DFT results

Task: estimate the HSE06 result for a neutral S interstitial in Cd4SSe3 (Pm) (32-atom cell).
Answer: calculated maximum bandgap in the neighbourhood of the Fermi energy 1.151 eV and calculated energy of the lowest unoccupied state relative to the highest occupied state 1.151 eV

Task: estimate the r2SCAN-L result for orthorhombic BaLaSiGe (Cmc2₁, #36).
Answer: calculated electronic band gap 0.00 eV

Task: estimate the HSE06 result for Vac_Li⁰ in orthorhombic LiTiNO (Pmmn, #59) (32-atom cell, from the pure elements) (remark: doubtful: it includes the strain energy of another functional's geometry).
Answer: defect formation enthalpy ΔH_f 4.36 eV

Q: What does PBEsol+SOC give for CsCl-type PdCu?
A: The mean density of states in a window of roughly ±0.4 eV centred on E_F is 1.117 states/eV per atom.

Task: estimate the HSE06 result for Sc_Sr (6-fold site) in orthorhombic strontium pyrotantalate (Sr₂Ta₂O₇) (Cmcm, #63) (25% Sc).
Answer: calculated maximum bandgap in the neighbourhood of the Fermi energy 4.043 eV and calculated energy of the lowest unoccupied state relative to the highest occupied state 0.000 eV
In the lab, undoped Sr2Ta2O7 (Cmcm) shows a band gap of 4.5 eV.

Q: What does HSE06 give for the (010) surface of In2PAs (Pmc21) (14.6 Å film)?
A: The calculated electronic band gap is 1.29 eV.

Q: What does HSE06+D3 give for Sb4TeSe3Br4 (P3m1)?
A: The D_calc is 5.174 g cm⁻³, the average nearest-neighbor distance is 2.790 Å, the cell length a is 8.146 Å, the lattice parameter c is 6.542 Å, the average nearest-neighbor distance around Te (CN = 3) is 2.970 Å and the average nearest-neighbor distance around Se (CN = 3) is 2.767 Å.

Q: What does PBEsol give for tetragonal Y₅InSe₄ (I4/m, #87)?
A: The mean density of states in a window of roughly ±0.4 eV centred on E_F is 0.367 states/eV per atom.